Formula & Space group & System & Method & Result \\
\hline
PdCu2Al & F-43m & - & r2SCAN & density of electronic states g(E) within roughly 0.2 eV on either side of the Fermi level 0.307 states/eV per atom; mean Fermi velocity ⟨vF⟩ 11.04 10⁵ m/s; isotropically averaged Drude plasma energy 8.791 eV; direction-averaged ρλ 7.103 10⁻¹⁶ Ω m² \\
Sn2C & Fm-3m & - & HSE06 & density of electronic states g(E) within roughly 0.2 eV on either side of the Fermi level 0.195 states/eV per atom; mean Fermi velocity ⟨vF⟩ 9.550 10⁵ m/s \\
Ti4GaGe & P-6m2 & - & LAK & density of electronic states g(E) within roughly 0.2 eV on either side of the Fermi level 0.816 states/eV per atom \\
ZrNbV4 & F-43m & +1% uniaxial strain along [111] & optB88-vdW & density of electronic states g(E) within roughly 0.2 eV on either side of the Fermi level 1.715 states/eV per atom; strain energy per atom 0.193 meV/atom; tension-positive uniaxial stress 0.409 GPa \\
Ti3AuN & Pm-3m & - & r2SCAN & density of electronic states g(E) within roughly 0.2 eV on either side of the Fermi level 0.729 states/eV per atom; electron spin polarization in an energy window around EF 57.20 %; max. atomic spin moment ms 0.252 Bohr magnetons \\
VWIrAu & Pmmm & - & LDA & density of electronic states g(E) within roughly 0.2 eV on either side of the Fermi level 0.686 states/eV per atom; mean Fermi velocity ⟨vF⟩ 3.930 10⁵ m/s \\
MgRuCuSn & F-43m & - & r2SCAN+rVV10 & density of electronic states g(E) within roughly 0.2 eV on either side of the Fermi level 0.473 states/eV per atom; mean Fermi velocity ⟨vF⟩ 6.334 10⁵ m/s; isotropically averaged Drude plasma energy 5.991 eV; direction-averaged ρλ 9.730 10⁻¹⁶ Ω m² \\
HfMoTi2N4 & Pmmm & on the lattice of HfZrTi2N4 & r2SCAN+D3(BJ)-ATM & density of electronic states g(E) within roughly 0.2 eV on either side of the Fermi level 0.444 states/eV per atom \\
Pd2Ni & I4/mmm & +2% uniaxial strain along [001] & HSE06 & density of electronic states g(E) within roughly 0.2 eV on either side of the Fermi level 0.296 states/eV per atom; electron spin polarization in an energy window around EF -32.80 %; max. atomic spin moment ms 1.366 Bohr magnetons; strain energy per atom 2.034 meV/atom; tension-positive uniaxial stress 2.569 GPa \\
IrRh2 & Immm & - & HSE06 & density of electronic states g(E) within roughly 0.2 eV on either side of the Fermi level 0.789 states/eV per atom; mean Fermi velocity ⟨vF⟩ 6.026 10⁵ m/s \\
TiTaWAl & P4mm & - & WC & density of electronic states g(E) within roughly 0.2 eV on either side of the Fermi level 0.581 states/eV per atom; mean Fermi velocity ⟨vF⟩ 2.808 10⁵ m/s \\
Ir5Ni & P4/mmm & +2% biaxial strain in the (110) plane, other dimensions held & PBEsol & density of electronic states g(E) within roughly 0.2 eV on either side of the Fermi level 1.155 states/eV per atom; strain energy per atom 25.30 meV/atom; direction-averaged in-plane stress σip (positive for tension) 14.24 GPa \\